[Stillinger-Weber (force field)] Cd6 S3 Se2 Te1 (P31m): bulk modulus B_0 = 55 GPa
[PBEsol] CuGeAsS (R3m) (remark: doubtful): phonon thermal conductivity along the c-axis at 300 K = 15.64 W/(m K)